Computed values

Formula	Space group	Functional	Strong-absorption edge at α = 10 × 10⁴ cm⁻¹ [eV]	Reflectance (589 nm) [%]	589 nm refractive index	Im(ñ) at 589 nm	193 nm refractive index	Im(ñ) at 193 nm	expt.
In3Os	P42/mnm, no. 136	DFT-HSE06	1.471	41.64	4.396	1.006	1.215	2.792	-
TiAg3CuTe4	I222, no. 23	DFT-HSE06	2.189	33.78	3.748	0.307	2.165	1.681	-
cotunnite-type ZrO2	Pnma	DFT-HSE06	5.955	15.87	2.324	0.000	3.270	0.409	ZrO2 (phase not stated): refractive index = 2.2 (average index)
Cd4S3Te	Cm, no. 8	SCAN	2.806	21.50	2.705	0.234	1.650	1.786	-